First-principles data

According to r2SCAN meta-GGA, GaAg3 (P-6m2) has a volume of 17.0 Å³/atom. At the r2SCAN+rVV10 level, PdCa6Sb2 (P-62m) shows a magnetisation of 0.031 T and a spin polarisation at Fermi level of -71 %. According to r2SCAN meta-GGA, Sn2Pt7YGe2 (I4/mmm) has a states at the Fermi level of 0.30 per eV per atom. At the r2SCAN meta-GGA level, Cu2AgPSe4 (I-42m) shows a mean electron mass of 0.11 m_e. According to r2SCAN meta-GGA, Rh2Ni3Fe3 (Pmmm) has an interband ε2 (3 eV) of 17 and an interband ε2 (5 eV) of 5.7. At the r2SCAN+rVV10 level, La8P3OSe4 (R-3m) shows a unscreened plasma energy of free electrons of 3.05 eV, a least unscreened plasma energy over polarisations of 2.69 eV, a lowest plasmon of 1.73 eV, a width of clear window above plasmon of 0.00 eV, a sunlight absorbed by an opaque piece of 57 % and a daylight through a 10 nm film of 78 %. According to HSE06 hybrid DFT, Ba6PSe2I3 (C2/m) has a theoretical band gap with spin-orbit coupling of 0.00 eV. At the r2SCAN meta-GGA level, Al11NiLa (C2/m) shows a mean Bader charge (La) of 1.27 e, a mean Bader charge (Ni) of -2.04 e and a mean Bader charge (Al) of 0.07 e.